| compound | symmetry | case | method | result |
|---|---|---|---|---|
| ClI2Li3 | Imm2, orthorhombic | -1.5% (001) biaxial strain | r2SCAN | longest distance from Li to its first shell of neighbours 2.455 Å; strain normal to the (001) plane 2.206 % |
| potassium lithium thorium oxide K2Li2ThO4 | C2/m, monoclinic | -1.5% (001) biaxial strain | PBEsol | longest distance from Li to its first shell of neighbours 2.096 Å; strain normal to the (001) plane 0.719 % |
| BrH4ILi2O2 | Pmm2, orthorhombic | -1% uniaxial deformation along [001] | r2SCAN | longest distance from Li to its first shell of neighbours 2.046 Å; mean transverse strain 0.321 % |
| lithium oxide LiO8 | Cm, monoclinic | under an applied pressure of 6 GPa | r2SCAN | longest distance from Li to its first shell of neighbours 2.117 Å; change in volume -11.96 % |